DFT results

At the PET-MAD-S 1.6 (machine-learned potential) level, InB4P3As2 in I-4m2 shows a softest optical mode frequency at q = 0 (negative if unstable) of 30.68 cm-1.